Calculated properties

NdMgNi4H7 in F-43m was studied in r²SCAN, where its g(E_F) equals 0.35 per eV per atom.